At the DFT-PBE level, a neutral Hf vacancy defect in ordered Hf0.5Zr0.5C [R-3m, rhombohedral] (28-atom cell) shows a density of states within about 0.4 eV of the Fermi level of 0.298 states/eV per atom. According to DFT (LDA), the (0001) surface of β-Si3N4 [P63/m] (7.3 Å film) (remark: doubtful: it includes the strain energy of another functional's geometry) has a surface energy of 3.11 J/m². Experimentally, Si3N4 (phase not stated) has a mean surface energy of 1.8 J/m² (clean powder surface).